compound, case, functional, magnetization M [μB/atom]
Ti3Pd3Ge2Si, "slab model of the (10-10) surface, ≈11-Å-thick layer with the outermost Ge substituted by Pt, indices in the ordered crystal's lattice basis", r2SCAN meta-GGA, 0.31